Calculated properties

Si vacancy near the interface of a SiO2 layer on 4H-SiC(1-100), 1.1 Å deep in the 4H-SiC at interface 2, bonded to 3 C atoms and 1 O atoms by DFT-HSE06 (remark: one site in one model; its rebonding leaves an atom further out short of a bond; a broken-symmetry spin state) -> net spin polarization N↑ − N↓ in charge state -2 0.00 μB, shortest distance between neighbouring atoms across the vacancy, O-C, charge state -2 2.85 angstrom, highest Hirshfeld atomic spin density, on C, q = -2 -0.52 μB
N-decorated O vacancy near the interface of amorphous HfO2 on amorphous SiO2 (interface model 2), 1.0 Å deep in a-HfO2, measured from interface 1 by DFT-HSE06 (remark: one site in one model) -> net spin polarization N↑ − N↓ in charge state +4 1 μB, d_min of the N atom (bond to O, q = +4) 1.316 angstrom, IAO charge on the nitrogen atom (q = +4) 0.11 e, highest Hirshfeld atomic spin density, on N, q = +4 0.51 μB
N on O's site with added H near the interface of amorphous SiO2 on amorphous InGaZnO4, 6.3 Å into the amorphous InGaZnO4 from interface 2 by DFT-HSE06 (remark: one site in one model) -> net spin polarization N↑ − N↓ in charge state 0 0.00 μB
oxygen vacancy (V_O) in the vicinity of the SiO2/Si(111) interface, 0.6 Å deep in the a-SiO2 layer measured from interface 1, bonded to 2 Si by DFT-HSE06 (remark: one site in one model) -> net spin polarization N↑ − N↓ in charge state +2 0.00 μB, minimum Si–Si distance across the vacancy (q = +2) 4.32 angstrom